First-principles data

Q: What does DFT (r2SCAN) give for Hf2Pd2InSb (space group #122)?
A: The mean Bader charge (Hf) is 1.70 e, the mean Bader charge (Pd) is -1.47 e, the mean Bader charge (In) is -0.10 e and the mean Bader charge (Sb) is -0.37 e.

Task: estimate the r2SCAN+rVV10 result for C14H13N2O6V (space group #2).
Answer: mean Bader charge (N) -0.85 e, mean Bader charge (H) 0.07 e, mean Bader charge (V) 2.26 e, mean Bader charge (C) 0.36 e and mean Bader charge (O) -1.08 e

Task: estimate the DFT (r2SCAN) result for SrPdAuGa2 (space group #129).
Answer: mean Bader charge (Sr) 1.44 e, mean Bader charge (Pd) -0.77 e, mean Bader charge (Au) -1.26 e and mean Bader charge (Ga) 0.29 e

Task: estimate the DFT (r2SCAN) result for Sr2Pd3Sn5 (space group #72).
Answer: mean Bader charge (Sr) 1.39 e, mean Bader charge (Pd) -0.89 e and mean Bader charge (Sn) -0.03 e

Task: estimate the DFT (r2SCAN) result for LiCe2HfS5 (space group #36).
Answer: mean Bader charge (Li) 0.87 e, mean Bader charge (Ce) 1.83 e, mean Bader charge (Hf) 2.09 e and mean Bader charge (S) -1.32 e

Q: What does r2SCAN+rVV10 give for Rb2NaBiBr6 (space group #14)?
A: The mean Bader charge (Rb) is 0.86 e, the mean Bader charge (Na) is 0.87 e, the mean Bader charge (Bi) is 1.54 e and the mean Bader charge (Br) is -0.69 e.

Q: What does DFT (r2SCAN) give for Rb4PaO5 (space group I4)?
A: The mean Bader charge (Rb) is 0.83 e, the mean Bader charge (Pa) is 2.82 e and the mean Bader charge (O) is -1.23 e.

Q: What does r2SCAN+rVV10 give for FrHBrCl (space group #6)?
A: The mean Bader charge (Fr) is 0.88 e, the mean Bader charge (H) is 0.37 e, the mean Bader charge (Br) is -0.69 e and the mean Bader charge (Cl) is -0.55 e.

Q: What does DFT (r2SCAN) give for SrSiH (space group #166)?
A: The mean Bader charge (Sr) is 1.42 e, the mean Bader charge (Si) is -0.65 e and the mean Bader charge (H) is -0.76 e.

Q: What does DFT (r2SCAN) give for Hf4Co3Ir (space group #166)?
A: The mean Bader charge (Hf) is 1.49 e, the mean Bader charge (Co) is -1.17 e and the mean Bader charge (Ir) is -2.44 e.

Task: estimate the DFT (r2SCAN) result for Ti3TaSn2 (space group #65).
Answer: mean Bader charge (Ti) 0.96 e, mean Bader charge (Ta) -0.42 e and mean Bader charge (Sn) -1.22 e

Task: estimate the DFT (r2SCAN) result for AcAmN2 (space group #166).
Answer: mean Bader charge (Ac) 1.82 e, mean Bader charge (Am) 1.70 e and mean Bader charge (N) -1.76 e

Q: What does DFT (r2SCAN) give for CaP7 (space group P21/c)?
A: The mean Bader charge (Ca) is 1.49 e and the mean Bader charge (P) is -0.21 e.

Q: What does r2SCAN+rVV10 give for ZrGeTe3Se (space group Cmc21)?
A: The mean Bader charge (Zr) is 1.74 e, the mean Bader charge (Ge) is 0.23 e, the mean Bader charge (Te) is -0.43 e and the mean Bader charge (Se) is -0.66 e.

Q: What does r2SCAN+U+rVV10 give for MnGeI4 (space group #12)?
A: The mean Bader charge (Mn) is 1.21 e, the mean Bader charge (Ge) is 0.75 e and the mean Bader charge (I) is -0.49 e.

Task: estimate the r2SCAN+U result for CsSrFeF6 (space group Imma).
Answer: mean Bader charge (Cs) 0.94 e, mean Bader charge (Sr) 1.73 e, mean Bader charge (Fe) 2.13 e and mean Bader charge (F) -0.80 e

Task: estimate the r2SCAN+rVV10 result for Ba8Sb5Te (space group #82).
Answer: mean Bader charge (Ba) 1.28 e, mean Bader charge (Sb) -1.75 e and mean Bader charge (Te) -1.43 e

Task: estimate the DFT (r2SCAN) result for Pd3ZnIn2 (space group #123).
Answer: mean Bader charge (Pd) -0.57 e, mean Bader charge (Zn) 0.46 e and mean Bader charge (In) 0.63 e

Task: estimate the DFT (r2SCAN) result for LaAuH (space group P4/nmm).
Answer: mean Bader charge (La) 1.67 e, mean Bader charge (Au) -0.98 e and mean Bader charge (H) -0.70 e

Task: estimate the DFT (r2SCAN) result for ZrNiAs (space group Pnma).
Answer: mean Bader charge (Zr) 1.49 e, mean Bader charge (Ni) -0.34 e and mean Bader charge (As) -1.15 e

Q: What does DFT (r2SCAN) give for Ca2Mn2As2N (space group #139)?
A: The mean Bader charge (Ca) is 1.40 e, the mean Bader charge (Mn) is 1.12 e, the mean Bader charge (As) is -1.67 e and the mean Bader charge (N) is -1.68 e.

Task: estimate the DFT (r2SCAN) result for Pd5AgP (space group #123).
Answer: mean Bader charge (Pd) -0.06 e, mean Bader charge (Ag) 0.14 e and mean Bader charge (P) 0.14 e

Q: What does DFT (r2SCAN) give for Ti2Fe3Pt4 (space group #12)?
A: The mean Bader charge (Ti) is 1.53 e, the mean Bader charge (Fe) is 0.42 e and the mean Bader charge (Pt) is -1.08 e.

Task: estimate the r2SCAN+U result for Pu7PBr12 (space group #148).
Answer: mean Bader charge (Pu) 1.53 e, mean Bader charge (P) -1.92 e and mean Bader charge (Br) -0.73 e